tetragonal perovskite TiSnO3 in P4mm, (110) surface, ending in half a plane of O over TiSnO, from the bulk band edges / r²SCAN / E_vac − E_CBM: 4.32 eV
Rb₃AuPb₄ in Pmmn, (100) surface plane, Pb termination above Rb₃AuPb₂, from the bulk band edges / HSE06 / E_vac − E_CBM: 2.74 eV
Sr₂SiS₄ in P2₁/m, (011) surface plane, SrS termination above S, from the bulk band edges / r²SCAN / E_vac − E_CBM: 1.97 eV
CaVO₃ in P-1, (110) surface plane, O termination above O and Ca, from the bulk band edges / HSE06 / E_vac − E_CBM: 2.21 eV
CdGaPS in R3m, (11-20) surface, ending in CdGaPS over CdGaPS, from the bulk band edges / HSE06 / E_vac − E_CBM: 3.90 eV
Ba2InO3F in P4/nmm, (001) surface, ending in F over Ba, from the bulk band edges / r²SCAN / E_vac − E_CBM: 0.73 eV
Y₃Mg₂TiS₈ in R-3m, (0001) surface plane, half a plane of Ti termination above Mg, from the bulk band edges / HSE06 / E_vac − E_CBM: 3.24 eV
bismuth disulfide (BiS₂) in C2/m, (110) surface plane, Bi termination above S, from the bulk band edges / r2SCAN+rVV10 / E_vac − E_CBM: 3.79 eV
AgZnPS₄ in Pna2₁, (100) surface plane, 2 S termination above Zn, from the bulk band edges / HSE06 / E_vac − E_CBM: 3.30 eV
Ba3Sn2 in P43212, (105) surface, ending in BaSn over Ba2Sn, from the bulk band edges / r²SCAN / E_vac − E_CBM: 2.34 eV
Sc₂V₃O₈ in P-1, (01-1) surface plane, O termination above O and ScV, from the bulk band edges / HSE06 / E_vac − E_CBM: 3.81 eV
cobalt(II) hydroxide (Co(OH)₂) in C2/m, (110) surface plane, OH termination above Co, from the bulk band edges / HSE06 / E_vac − E_CBM: 0.81 eV
C₁₀H₁₂CdN₄O₄ in P-1, (01-1) surface plane, H termination above N, H, H, CNH (out of CONH), C, H, 2 C (out of C₃O), 2 H, C₃O, CON (out of CONH), H and N, from the bulk band edges / HSE06 / E_vac − E_CBM: 0.89 eV
FeAsS in P21/c, (100) surface, ending in As over Fe, from the bulk band edges / HSE06 / E_vac − E_CBM: 4.17 eV
In₂Sn₃S₇ in P2₁/m, (100) surface plane, S termination above SnS, from the bulk band edges / r²SCAN / E_vac − E_CBM: 4.95 eV
Ge₃As₂Se₆ in R-3m, (0001) surface plane, Se termination above As, from the bulk band edges / r2SCAN+rVV10 / E_vac − E_CBM: 4.45 eV
Y₅GaS₉ in P-1, (11-1) surface plane, Y₅S₉ termination above 2 Ga, from the bulk band edges / r2SCAN+rVV10 / E_vac − E_CBM: 3.60 eV
BeZnSn2As4 in I-4, (001) surface, ending in half a plane of As over ZnSn, from the bulk band edges / HSE06 / E_vac − E_CBM: 4.08 eV
CdSb₂ in Pna2₁, (110) surface plane, Cd termination above CdSb₂, from the bulk band edges / HSE06 / E_vac − E_CBM: 3.30 eV
potassium tetrabromogallate (KGaBr₄) in R3c, (11-20) surface plane, half a plane of Br termination above half a plane of Br and K, from the bulk band edges / HSE06 / E_vac − E_CBM: 2.97 eV
PbSn₃Te₄ in Cmmm, (010) surface plane, PbSnTe₂ termination above Sn₂Te₂, from the bulk band edges / HSE06 / E_vac − E_CBM: 3.54 eV
Cu₂CdSnTe₄ in I-42m, (110) surface plane, Cu₂Te₂ termination above CdSnTe₂, from the bulk band edges / r2SCAN+rVV10 / E_vac − E_CBM: 5.03 eV
Ag2FeSnSe4 in Pmn21, (110) surface, ending in Sn over Se, from the bulk band edges / r2SCAN+rVV10 / E_vac − E_CBM: 5.16 eV
MgCo2S4 in Fd-3m, (111) surface, ending in half a plane of Co over Mg, from the bulk band edges / r²SCAN / E_vac − E_CBM: 3.25 eV